First-principles data

We ran hybrid DFT (HSE06) on CoMnF6 in C2/c and found that its average altermagnetic spin splitting (HSE06) is 0.052 eV.

When YFeO3 in R3c is calculated with hybrid DFT (HSE06), the average altermagnetic spin splitting (HSE06) is 0.035 eV.

When AlV2O4 in Imma is calculated with a test of r2SCAN+U's magnetic order (no splitting calculated) (remark: not an altermagnet), the average altermagnetic spin splitting (HSE06) is 0.000 eV.

We ran hybrid DFT (HSE06) on Cu2As2O7 in Fdd2 and found that its average altermagnetic spin splitting (HSE06) is 0.019 eV.

When BaCu3O4 in P4/mmm is calculated with a test of r2SCAN's magnetic order (no splitting calculated), the average altermagnetic spin splitting (HSE06) is 0.000 eV.

When VTe in P4/nmm is calculated with a test of r2SCAN+rVV10's magnetic order (no splitting calculated) (remark: not an altermagnet), the average altermagnetic spin splitting (HSE06) is 0.000 eV.

When Fe2VO5 in C2/c is calculated with hybrid DFT (HSE06), the average altermagnetic spin splitting (HSE06) is 0.280 eV.

When Mn2TeCl2 in I-4m2 is calculated with a test of r2SCAN+rVV10's magnetic order (no splitting calculated), the average altermagnetic spin splitting (HSE06) is 0.000 eV.